Simulation summary

Q: What does r²SCAN+rVV10 give for YHBrCl [P-6m2]?
A: The formation energy is -1.9 eV per atom.

Task: estimate the r²SCAN result for rhombohedral LaRhPt2 [R-3m, no. 166].
Answer: interband ε2 (0.5 eV) 96, interband ε2 (0.75 eV) 45, interband ε2 (1 eV) 38, interband ε2 (1.25 eV) 43, interband ε2 (1.5 eV) 42 and interband ε2 (2 eV) 26

Q: What does r²SCAN+rVV10 shifted to the HSE06 gap give for orthorhombic C7H4N2O2 [P2_12_12_1, no. 19]?
A: The refractive index at long wavelengths is 1.87, the electronic permittivity is 3.49, the refractive index at 589 nm is 1.95, the birefringence at long wavelengths is 0.083, the birefringence at 589 nm is 0.104 and the Abbe number is 12.

Task: estimate the r²SCAN+rVV10 result for cubic Cs9Fe2Se7 [P2_13, no. 198].
Answer: calculated least direct gap 1.33 eV

Q: What does r²SCAN give for orthorhombic La3Fe2Cu2Si4 [Immm, no. 71]?
A: The shear modulus is 54.0 GPa, the Young's modulus is 136 GPa, the Poisson ratio is 0.26, the density is 5.97 g/cm³, the hydrostatic bulk modulus is 92.3 GPa and the universal anisotropy index is 0.09.

Task: estimate the r²SCAN+U result for NiRhTaO6 [P42nm].
Answer: field gradient Vzz (Ni) -3.11 ×10²¹ V/m², field gradient's asymmetry (Ni) 0.01, quadrupole coupling size (Ni) 12.2 MHz, highest NQR line (Ni) 6.08 MHz, field gradient Vzz (Rh) 13.1 ×10²¹ V/m² and field gradient's asymmetry (Rh) 0.14

Q: What does r²SCAN give for orthorhombic Cu5AuZn2 [Pbam, no. 55]?
A: The calculated band gap is 0.0 eV.

Task: estimate the r²SCAN result for monoclinic SrCrSeO6 [C2, no. 5].
Answer: Curie Weiss temperature -36 K